Computed values

reaction CCCHO* + O* → CCCO* + OH* on the Rh(211) surface
functional: r2SCAN+rVV10//rev-vdW-DF2
remark: the same calculation in rev-vdW-DF2 missed its lab check; the slab's lower magnetic state isn't used
activation barrier with respect to the separately adsorbed reactants: 1.21 eV

isolated neutral Co–Tl atom pair, collision: head-on, energy: CM frame, electronic state: lowest found
functional: scalar-relativistic MP2
remark: not checked against measurements; lacks spin-orbit coupling, which matters here
distance of closest approach at 100 eV: 1.139 Å